Computed values

At the r2SCAN+rVV10 level, cubic Li6PdI8 [Fm-3m, #225] shows a volume per atom of 27.7 Å³ per atom.